With PBE, we obtain for Ge2HfTi [Pmma] (uniaxial strain ∥ [001]: -2.4%) (remark: doubtful) an E_strain of 3.049 meV per atom and a uniaxial stress σ (positive in tension) of -2.326 GPa.
With r2SCAN, we obtain for PdPtSi [P-43m] (remark: doubtful: it includes the strain energy of another functional's geometry) an energy relative to the F-43m ordering of 12.79 meV per atom.